| Formula | Symmetry | Case | Method | Remark | Result |
|---|---|---|---|---|---|
| polar orthorhombic (Pca21) ZrO2 with Sc on 3.12% of the cation sites and Cl on 1.56% of the anion sites | - | stress-free, single Zr31ScO63Cl special quasirandom structure, lowest-barrier path found without constraints for polarization reversal in 32 formula units | HSE06 on r²SCAN+rVV10 geometries | the saddle is unconfirmed | theoretical bandgap (at the transition state) 5.55 eV |
| monoclinic HfO2 | P21/c | In on Hf's site next to Ta on Hf's site, charge -1, spin 1/2, about C1 symmetry, nucleus: O with 3 Hf at 2.16 to 2.25 Å and 1 Ta at 2.17 Å, 2.17 Å from the atom with the most spin | r²SCAN on HSE06 geometries | in a test radical the isotropic part was over 25% off the all-electron value | ¹⁷O isotropic hyperfine coupling constant -2.66 MHz; anisotropic part b of the ¹⁷O hyperfine interaction (A∥ = a_iso + 2b) -3.94 MHz |
| CH3 on Te's site in free-standing monolayer 2H-MoTe2 | - | - | r²SCAN+rVV10 + SOC | the same atoms are lower as another defect; such values missed their lab check | (+/0) defect level above the top of the valence band 0.44 eV; (+/0) defect level below the bottom of the conduction band 0.60 eV; vacuum-referenced (+1/0) charge transition level -4.51 eV; (0/−) defect level above the top of the valence band 1.02 eV; (0/−) defect level below the bottom of the conduction band 0.02 eV; vacuum-referenced (0/-1) charge transition level -3.93 eV |
| wurtzite AlN | P63mc | Ca on Al's site next to Li on Al's site, charge 0, spin 1/2, about C1 symmetry, nucleus: N with 4 Al at 1.88 to 1.90 Å, 3.49 Å from the atom with the most spin | HSE06 | - | l = 1 component of the spin population in the atom's PAW sphere 0.019 electrons |
| clean (100) surface of silicon with p(2×2) ordering of buckled dimers | - | Cl atom (in Cl2Si; bonded to Si; one of 2 alike) of the adsorbed product of the step SiCl3* → SiCl2* + Cl* (earlier: Si2Cl6 dissociates at its bond to SiCl3; SiCl3 = trichlorosilyl), surface coverage 0.85 nm⁻² | r²SCAN ΔSCF on r²SCAN+rVV10 geometries | not checked against measurements; the product may have lower forms | chemical shift ΔE_b of the chlorine 2p3/2 binding energy relative to chlorine bonded to silicon in Si2Cl6 vapour -2.23 eV; initial-state component of the Cl 2p3/2 binding energy shift with respect to Cl bound to Si in gaseous Si2Cl6 -0.42 eV; final-state relaxation contribution to the Cl 2p3/2 chemical shift from chlorine bonded to silicon in the free Si2Cl6 molecule -1.81 eV |
| HI* dissociation to H* and I* on the Co/Si-terminated CoSi2(110) surface | - | - | r²SCAN+rVV10//rev-vdW-DF2 | the same calculation in rev-vdW-DF2 missed its lab check | E_TS − E_IS, with the adsorbed reactant as initial state 0.10 eV; transition-state energy relative to the gas-phase reactant -0.47 eV |
| a-InGaZnO4 obtained at a quenching rate of 270 K ps⁻¹ | - | O atom (bonded to 2 In and 2 Zn; 2.42 Å from the defect) at an O vacancy with one H 2.7 Å away (charge -1; as H on metal; the missing O was bonded to 1 In, 1 Ga and 1 Zn; the metals nearest to the vacant site are In at 1.3 Å, Ga at 1.6 Å, Zn at 2.7 Å, In at 3.1 Å and Ga at 3.4 Å) | r2SCAN | such values missed their lab check; a learned potential made the glass; metals trap two of the electrons, and in HSE06 such forms are almost never as stable as charge +1 | ¹⁷O quadrupole coupling constant (C_Q) 1.89 MHz; η (EFG) 0.51 |
| Gd-doped antipolar orthorhombic Pbca HfO2 with 12.5% Gd on the cation sites and 3.12% charge-compensating O vacancies on the O sites | - | on a (111) polar-phase template at 0% epitaxial strain, in its own energetically favored orientation, one Hf28Gd4O62 quasirandom configuration | HSE06 on r²SCAN+rVV10 geometries | not checked against measurements; 4f levels left out | theoretical bandgap (counting any defect levels) 5.44 eV |
| the third transition state in the aqueous cleavage of the Si-O bond of Si-OH at a corner of the cage Si4O6, whose other corners bear H (a cluster model of SiO2) by HF | - | 3 further explicit waters, etchant at 1 mol/L, associative path; at this point: Si-O breaks | ωB97M-V/SMD//B3LYP-D4 | - | Wiberg bond order (WBO) of the silicon–oxygen bond to the leaving group 0.13; IAO partial charge of the central Si 1.97 e; IAO atomic charge on the departing O atom -0.73 e |
| the aqueous cleavage of the Si-Ge bond of SiH(GeH3)(OH)-GeH3 (a cluster model of SiGe) by OH⁻ with N(CH3)4⁺ | - | 3 further explicit waters, etchant at 1 mol/L, its parts already together, associative path | PBE0-D3(BJ)/SMD//B3LYP-D4 | this method missed its lab check | relative Gibbs energy of the pre-reactive complex (25 °C, separated reactants as zero) -24.6 kJ/mol; Gibbs free energy change at 25 °C from the separated reactants to transition state 1 (Si-O bond-forming step) 40.4 kJ/mol; free-energy difference at 25 °C (first intermediate, an adduct, minus separated reactants) 5.1 kJ/mol; G(INT2) − G(separated reactants) at 25 °C (bond broken, new group on the center) -27.5 kJ/mol; G_rel of the 3rd TS (H transfer, T = 25 °C, zero at separated reactants) -18.6 kJ/mol; relative Gibbs energy of the post-reaction complex (25 °C, separated reactants as zero) -78.6 kJ/mol |
| the reaction AlH(CH3)2* → Al(CH3)2* + H* on Al-terminated γ-TiAl(110) precovered with 4.4 N(CH3)2 per nm² | - | 1.37 nm² cell | RPBE//rev-vdW-DF2 | the layer rearranges into a higher form than its reference, and a lower one may exist | reverse barrier referenced to the products adsorbed separately 1.14 eV; transition-state energy relative to the gas-phase reactant 0.84 eV; transition-state energy relative to that on the clean surface, both referenced to the gas phase 1.65 eV |
| cubic gallium arsenide | - | Rh interstitial (Rh_i), charge-state-specific ground-state geometry | DD-r²SCAN | - | (+/0) defect level above the top of the valence band 0.81 eV; pressure coefficient of the (+1/0) transition level relative to the valence band maximum -2 meV/GPa; pressure coefficient of E_C − ε(+1/0) 116 meV/GPa |